wurtzite AlN doped with 8.33% Gd on the cation sites, (0001) film at 0% biaxial strain, one quasi-random Al44Gd4N48 cell / DFT (LDA) (remark: the same calculation in r2SCAN+rVV10 missed its lab check) / electromechanical coupling kt²: 9.3 %
wurtzite GaN doped with 16.7% La on the cation sites, stress-free, one quasi-random Ga40La8N48 cell / hybrid DFT (HSE06) (remark: not checked against measurements) / electromechanical coupling kt²: 2.2 %
Be-doped wurtzite GaN with 12.5% cation substitution and compensating N vacancies on 4.17% of N sites, stress-free, one quasi-random Ga42Be6N46 cell / r2SCAN+rVV10 (remark: not checked against measurements) / electromechanical coupling kt²: 1.6 %
wurtzite AlN:Sc with 16.7% cation substitution and Sc columns running along the c axis, stress-free, Al40Sc8N48 cell / DFT (r2SCAN) (remark: the same calculation in r2SCAN+rVV10 missed its lab check) / electromechanical coupling kt²: 11.4 %
wurtzite GaN with Ca on 4.17% of the cation sites and Si on 4.17% of the cation sites, stress-free, one quasi-random Ga44Ca2Si2N48 cell / r2SCAN+rVV10 (remark: not checked against measurements) / electromechanical coupling kt²: 1.8 %
AlN (wurtzite), Sr content 25% and Hf content 25% of cation sites, stress-free, one quasi-random Al24Sr12Hf12N48 cell / DFT (LDA) (remark: the same calculation in r2SCAN+rVV10 missed its lab check) / electromechanical coupling kt²: 14.5 %
wurtzite ZnO with La on 12.5% of the cation sites and compensating vacancies on 6.25% of the cation sites, stress-free, one quasi-random Zn39La6O48 cell / DFT (r2SCAN) (remark: not checked against measurements) / electromechanical coupling kt²: 8.4 %
wurtzite GaN doped with 45.8% Sc on the cation sites, stress-free, one quasi-random Ga26Sc22N48 cell / DFT (PBEsol) (remark: not checked against measurements) / electromechanical coupling kt²: 17.5 %
Al0.75Sc0.25N (wurtzite), Ca content 8.33% and Hf content 8.33% of cation sites, stress-free, one quasi-random Al28Sc12Hf4Ca4N48 cell / r2SCAN+rVV10 (remark: this method missed its lab check) / electromechanical coupling kt²: 22.3 %
wz-Al0.75Sc0.25N with O impurities on 6.25% of anion lattice sites, compensated by vacancies on 2.08% of cation lattice sites, (0001) film at +2% biaxial strain, one quasi-random Al35Sc12N45O3 cell / DFT (PBEsol) (remark: the same calculation in r2SCAN+rVV10 missed its lab check) / electromechanical coupling kt²: 26.2 %
wurtzite ZnO doped with 33.3% Mg on the cation sites, stress-free, one quasi-random Zn32Mg16O48 cell / DFT (PBEsol) (remark: not checked against measurements) / electromechanical coupling kt²: 11.2 %
wurtzite Al0.83Sc0.17N doped with 4.17% Lu on the cation sites, stress-free, one quasi-random Al38Sc8Lu2N48 cell / r2SCAN+rVV10 (remark: this method missed its lab check) / electromechanical coupling kt²: 12.7 %
wurtzite GaN doped with 41.7% Sc on the cation sites, (0001) film at -1% biaxial strain, one quasi-random Ga28Sc20N48 cell / r2SCAN+rVV10 (remark: not checked against measurements) / electromechanical coupling kt²: 8.8 %
wurtzite Al0.67Sc0.33N with B on 8.33% of the cation sites, (0001) film at -2% biaxial strain, one quasi-random Al28Sc16B4N48 cell / DFT (LDA) (remark: the same calculation in r2SCAN+rVV10 missed its lab check) / electromechanical coupling kt²: 7.6 %
wurtzite Al0.67Sc0.33N doped with 16.7% La on the cation sites, (0001) film at +3% biaxial strain, one quasi-random Al24Sc16La8N48 cell / r2SCAN+rVV10 (remark: this method missed its lab check) / electromechanical coupling kt²: 20.2 %
wurtzite GaN doped with 8.33% Gd on the cation sites, (0001) film at -2% biaxial strain, one quasi-random Ga44Gd4N48 cell / DFT (PBEsol) (remark: not checked against measurements) / electromechanical coupling kt²: 1.2 %